With rSCAN, we obtain for WP (tungsten monophosphide) (I4₁md) (remark: doubtful: it includes the strain energy of another functional's geometry) a relative energy E_rel (reference: Pnma structure) of 4.17 meV atom⁻¹.
Calculations on Ca₂SiO₄ (calcium orthosilicate) (C2/c) with LDA yield a relative energy E_rel (reference: Pnma structure) of 44.58 meV atom⁻¹.